Calculated properties

We ran r2SCAN meta-GGA on Cu substituting for Ni in Rh2NiSn in Fm-3m (1 in 8) and found that its largest atomic spin magnetic moment is 1.012 μ_B.